Calculated properties

Compound  Method  Remark  per-path rate constant for interlayer hopping down the step at 25 °C [s⁻¹]  per-path rate constant for interlayer hopping down the step at 100 °C [s⁻¹]  per-path rate constant for interlayer hopping down the step at 250 °C [s⁻¹]  per-path rate constant for interlayer hopping down the step at 400 °C [s⁻¹]
lone Nb adatom at a square-microfaceted A step on Al(111)  transition-state theory on r²SCAN+rVV10  this method missed its lab check on barriers; the adatom is metastable, as it's lower once it enters or rearranges the surface; functionals disagree on its spin  4e-05  0.12  1100  170000
lone Mo adatom at a square-microfaceted A step on Au(111)  transition-state theory on RPBE with r²SCAN+rVV10's prefactor  the same calculation in r2SCAN+rVV10 missed its lab check on barriers; the adatom is metastable, as it's lower once it enters or rearranges the surface  130000  3.5e+06  1.5e+08  1.2e+09
lone Rh adatom at a square-microfaceted A step on Os(0001)  transition-state theory on PBEsol with r²SCAN+rVV10's prefactor  the same calculation in r2SCAN+rVV10 missed its lab check on barriers  0.18  81  87000  4.1e+06
Fe/Pt(111) (single adatom, B step, triangular microfacet)  transition-state theory on PBEsol  the same calculation in r2SCAN+rVV10 missed its lab check on barriers  1100  87000  1.3e+07  2e+08